Calculated properties

## SiBr3I* on the Si-terminated hexagonal MoSi2(10-11) surface
rev-vdW-DF2 results
zero-point energy change on adsorption: 0.02 eV
net Bader charge on the adsorbate: 0.00 e
work function change on adsorption (one adsorbate per 1.07 nm²): -0.22 eV
highest harmonic wavenumber of the adsorbate: 464 cm-1